[N12] Pt2PdFe in P4/mmm, No. 123, under uniaxial strain of +1.5% in the [110] direction, other dimensions fixed: net magnetic moment = 1.05 μB/atom
[HSE] ordered CrSn1.5Ge0.5 in Amm2, No. 38: computed band gap = 0.83 eV
[r²SCAN] B2 CoHf in Pm-3m: net magnetic moment = 0.48 μB/atom
[BEEF-vdW] ordered Sn0.5Ge2.5N4 in F-43m, No. 216: lowest optical phonon at the zone centre (negative if imaginary) = 136.2 cm⁻¹